Task: estimate the r²SCAN result for Hf9W4Se (P6_3/mmc, hexagonal).
Answer: magnetic moment 0.00 μ_B/atom

Q: What does r²SCAN+rVV10 give for Sr3Al2P4 (C2/c, monoclinic)?
A: The E_f is -1.19 eV per atom.

Q: What does r²SCAN+rVV10 give for NdCrB4 (Pbam, orthorhombic)?
A: The E_f is -0.59 eV per atom.

Q: What does r²SCAN give for Co (Fm-3m) (no spin)?
A: The E_f is 0.50 eV per atom.
In the lab, Co (face-centered cubic, Fm-3m) shows a formation enthalpy of 0.11 kcal/mol (298 K, relative to hexagonal Co).